DFT results

* LiYS$_{2}$ (P3m1, #156): DD-r2SCANH with spin-orbit coupling calculated band gap 4.31 eV